Calculated properties

When Mg2CdI6 in C2/m is calculated with vdW-DF-C09, the lowest optical phonon at the zone centre (negative if imaginary) is 39.53 cm⁻¹.
When rhombohedral graphite (C) is calculated with r2SCAN+rVV10, the lowest optical phonon at the zone centre (negative if imaginary) is 876.9 cm⁻¹.
We ran DFT-r2SCAN on ZnGa2SnN4 in I-42m and found that its lowest optical phonon at the zone centre (negative if imaginary) is 165.3 cm⁻¹, its mean lattice thermal conductivity at 300 K is 72.68 W/(m K), its lattice thermal conductivity across the c axis at 300 K is 74.03 W/(m K), its lattice thermal conductivity along the c axis at 300 K is 69.96 W/(m K) and its mean lattice thermal conductivity at 300 K with a single isotope of each element is 85.03 W/(m K).
When SrLaAuGa in F4̄3m is calculated with DFT-r2SCAN, the lowest optical phonon at the zone centre (negative if imaginary) is 54.46 cm⁻¹.
We ran HSE06+D3(BJ) on NSe in C2/c (at 2 GPa) and found that its lowest optical phonon at the zone centre (negative if imaginary) is 46.38 cm⁻¹.
We ran SevenNet-l3i5 (machine-learned potential) on K2NiF4-type Sr₂MnO₄ ((100) in-plane biaxial strain of -1.2%) (remark: not the ground state) and found that its lowest optical phonon at the zone centre (negative if imaginary) is 114.6 cm⁻¹.
When SrRhGa in P4/nmm (-0.75% biaxial strain in the (001) plane) is calculated with DFT-r2SCAN, the lowest optical phonon at the zone centre (negative if imaginary) is 92.93 cm⁻¹.
When NiAg₈ in I4/mmm is calculated with DFT-r2SCAN, the lowest optical phonon at the zone centre (negative if imaginary) is 82.41 cm⁻¹.
We ran DFT-r2SCAN on Cs2AuAlH6 in Cm and found that its lowest optical phonon at the zone centre (negative if imaginary) is 34.47 cm⁻¹, its mean electronic relative permittivity is 2.933 and its long-wavelength refractive index (mean over directions) is 1.713.
When Rb2TlI3 in Immm (+0.75% biaxial strain in the (001) plane) is calculated with DFT-PBEsol, the lowest optical phonon at the zone centre (negative if imaginary) is 18.57 cm⁻¹.
We ran HSEsol on Rb₂Cu₂HfS₄ in C222 (-1.5% [001] uniaxial strain) and found that its lowest optical phonon at the zone centre (negative if imaginary) is 48.90 cm⁻¹.
We ran MACE-MPA-0 (machine-learned potential) on K₂SrGeCl₆ in R3 and found that its lowest optical phonon at the zone centre (negative if imaginary) is 51.66 cm⁻¹.